r2SCAN+rVV10 predicts that Ru3Se5F2 [P21, monoclinic] (remark: the magnetic order is undecided) has a net spin moment of 0.0 μ_B/atom.